Simulation summary

We ran HSE06 on tetragonal Nb1 Ru3 (I4/mmm, #139) (lattice fixed to that of NbAl3) and found that its theoretical band gap is 0.0 eV. In experiments on unstrained Nb1 Ru3 (phase not stated), the band gap is 0 eV (a metal, no gap).
We ran r2SCAN on orthorhombic Nb1 Pd1 W1 Zr1 (Immm, #71) (uniaxial strain ε = +2% along [010]) and found that its a is 3.385 Å, its cell length b is 4.611 Å, its c is 17.91 Å, its crystallographic density Dx is 11.27 g/cm³, its average distance from each atom to its closest neighbor is 2.790 Å and its minimum distance from Pd to its nearest neighbors is 2.775 Å.
We ran PET-OMAD-S (machine-learned potential) on hexagonal Al3 Cu1 In2 Y3 (P-62m, #189) and found that its bulk modulus B0 is 73 GPa.
When trigonal Hf1 S6 Si2 (P-31m, #162) is calculated with r2SCAN+rVV10, the volume per atom is 20 Å3/atom.
We ran HSE06 on Si7C (Amm2) (remark: doubtful) and found that its theoretical band gap is 0.2 eV.
When tetragonal ordered GaP0.2As0.8 (I-4, #82) is calculated with HSE06, the theoretical direct gap Eg,dir is 1.557 eV. In experiments on GaP0.2As0.8 (alloy, F-43m), the band gap is 1.65 eV (300 K, direct, electroreflectance).
When tetragonal Cl6 Ir1 K1 Rb2 (I4/m, #87) is calculated with HSE06 (remark: doubtful), the reciprocal of the direction-averaged inverse hole effective mass is 5.380 m0.
We ran r2SCAN on monoclinic Nb1 O8 P2 Pb1 (C2/m, #12) (lattice fixed to that of BaNbP2O8) (remark: doubtful: a missing or small moment may come from starting with too little spin, or none) and found that its density of electronic states g(E) within roughly 0.4 eV on either side of the Fermi level is 0.302 states/eV per atom.
We ran PBEsol on tetragonal ordered Si2.5Ge0.5C2 (I-4m2, #119) and found that its lowest optical phonon frequency at Γ (imaginary shown as negative) is 100.9 cm-1.
We ran SevenNet-0 (machine-learned potential) on tetragonal C4 Ca3 Fe4 La1 (I4mm, #107) and found that its lowest optical phonon frequency at Γ (imaginary shown as negative) is 63.57 cm-1.
We ran r2SCAN on rhombohedral ordered Ga0.4Sc0.6N (R3m, #160) (lattice fixed to that of Ga2Al3N5) (remark: without LO-TO splitting) and found that its highest phonon wavenumber at q = 0 (without LO–TO splitting) is 900 cm-1.
We ran HSE06+D3 on orthorhombic Cl1 S1 Y1 (Pmmn, #59) and found that its a is 3.994 Å, its cell length b is 5.332 Å, its c is 7.670 Å, its crystallographic density Dx is 3.180 g/cm³, its average distance from each atom to its closest neighbor is 2.671 Å and its S–neighbour distance averaged over the 4 closest atoms is 2.721 Å.